1. Au2CuIn (Fm-3m): HISS calculated band gap E_g 0.00 eV
2. Al₄NP₂As (#6): r²SCAN calculated band gap E_g 0.22 eV
3. Cs₂Au₂HfSe₄ (#21): SCAN calculated band gap E_g 1.26 eV
4. Co2Ni2Cu (R3m): r²SCAN calculated band gap E_g 0.00 eV
5. C₁₀H₁₀F₆IN₂P (#12): DD-PBE0 calculated band gap E_g 6.63 eV
6. Ag3Al5 (Cm), +2% biaxial strain in the (001) plane, other dimensions held: r²SCAN calculated band gap E_g 0.00 eV
7. CsSnBr3 (P4/mbm), +3% biaxial strain in the (001) plane: M06-2X calculated band gap E_g 3.34 eV
8. TaW₂Co (#225): HSE (remark: not the ground state) calculated band gap E_g 0.00 eV
9. SNF3 (Pnma), at 6 GPa: r2SCAN+D3(BJ) calculated band gap E_g 4.94 eV
10. PbPr₂Sc₂O₇ (#139): r²SCAN calculated band gap E_g 0.16 eV
11. FeSiO₃ (#51): PBEsol+DMFT calculated band gap E_g 3.18 eV
12. EuRh2 (Fd-3m), -3.6% biaxial strain in the (001) plane: BEEF-vdW calculated band gap E_g 0.00 eV
13. Ru₂NiAl₂ (#107): LDA calculated band gap E_g 0.00 eV
14. CO₂ (#136), external pressure of 4 GPa: DSH calculated band gap E_g 11.45 eV
15. SrHOCl (#186), (112̄0) in-plane biaxial strain of +2.25%: sX-LDA calculated band gap E_g 5.84 eV
16. NbCo₃NiAg (#160), external pressure of 4 GPa: PBEsol+DMFT calculated band gap E_g 0.00 eV
17. Ti₂SiGeO₈ (#119), using the Hf₂SiGeO₈ cell parameters: LDA calculated band gap E_g 2.24 eV
18. Sc₂FeCo₃ (#166), (0001) in-plane biaxial strain of +1.6%: HSE calculated band gap E_g 0.00 eV
19. WCr₄Al (#216): PBEsol+DMFT calculated band gap E_g 0.00 eV
20. V₂Ni (#140): LDA calculated band gap E_g 0.00 eV
21. BaAlInPo₄ (#89): HSE calculated band gap E_g 1.18 eV
22. Rh₆PdPt (#65): HSE03 calculated band gap E_g 0.00 eV
23. AuNCO (Pm): r2SCAN+rVV10 calculated band gap E_g 0.63 eV
24. InFeGaF6 (C2), spins up-down-up-down: HSE calculated band gap E_g 3.55 eV